BiNiLa(110) in F-43m, cubic (film 11.7 angstroms in thickness) was studied in HSEsol, where its EA equals 3.2 eV.